Computed values

- Cr on Mo's site beside a vacancy of Se in free-standing monolayer 2H-MoSe2: HSE (remark: such sites, shapes and spins missed their lab check) distance from the Cr atom to its nearest neighbour, Se (charge -2) 2.43 Å, Bader charge of the Cr atom (charge -2) 1.06 e
- orthorhombic Hf0.5Zr0.5O2 between W(001) electrodes with 6.0 more O per nm², O atom (bonded to 2 Hf at 2.02 to 2.17 Å and 1 W at 2.07 Å; 2.5 Å from the defect's centre; 1.9 Å into the orthorhombic Hf0.5Zr0.5O2 from the electrode's outer plane that the polarization points away from) at interstitial O (in the electrode's outer plane that the polarization points away from) in a stack: LAK ΔSCF on r2SCAN geometries (remark: atoms' shifts narrowly missed their lab check; one small model of the interface; the stack has a lower, rebuilt form; the shift's zero is unsure by a few tenths of an eV) core-level O 1s binding-energy shift (relative to the mean line 3 to 5.5 Å from the metal in the orthorhombic Hf0.5Zr0.5O2 without the defect) -0.74 eV
- one iron atom on free-standing monolayer 1H-WSe2 with one tungsten vacancy: r2SCAN+rVV10 (remark: this method missed its lab check) binding energy (at its deepest site, against the free atom, positive if bound) 7.77 eV, energy relative to bulk Fe (at its deepest site) -2.88 eV, energy relative to an adatom on the pristine sheet (at its deepest site) -6.48 eV
- bare (001) surface of C54-TiSi2, O atom (bonded to C, and to Si and Ti of the surface) of intact adsorbed acetone, coverage 0.64 per nm²: r2SCAN ΔSCF on r2SCAN+rVV10 geometries (remark: not checked against measurements; the thin slab distorts; the surface is metastable, as it has a lower form) core-level O 1s binding-energy shift (relative to O bonded to C in gaseous acetone, after adding the adsorbate-free surface's work function) -2.27 eV, initial-state part of the O 1s shift (relative to O bonded to C in gaseous acetone, after adding the adsorbate-free surface's work function) 1.20 eV, final-state (screening) part of the O 1s shift (relative to O bonded to C in gaseous acetone, after adding the adsorbate-free surface's work function) -3.47 eV